Simulation summary

[PBEsol+DMFT] NbRhSb (110) in F-43m, #216, 6.5-Å-thick slab: maximum long-time d-shell magnetic moment in the paramagnetic phase = 0.327 μB, max. instantaneous d moment = 1.813 μB, quasiparticle mass enhancement = 1.245
[PBEsol+DMFT] Ti2CoCu in P4mm, #99, Sc_Ti center (next to 2 Co, 4 Cu and 8 Ti), site fraction 1/16: maximum long-time d-shell magnetic moment in the paramagnetic phase = 0.570 μB, max. instantaneous d moment = 1.679 μB
[PBEsol+DMFT] BaIrNiAs2 in I-4m2, #119, neutral V_Ni center, calculated in a cell of 25 atoms: maximum long-time d-shell magnetic moment in the paramagnetic phase = 0.133 μB, max. instantaneous d moment = 1.005 μB
[PBEsol+DMFT] spinel Lu2FeS4: maximum long-time d-shell magnetic moment in the paramagnetic phase = 3.438 μB, max. instantaneous d moment = 3.501 μB